| crystal | space group | system | theory | density of states N(E) averaged over approximately E_F ± 0.4 eV [states/eV per atom] |
|---|---|---|---|---|
| Y2RuIr3Si4 | P-4m2, #115 | Sn_{Si} defect (site 2 of 3), 1 in every 16 substituted | r²SCAN | 0.464 |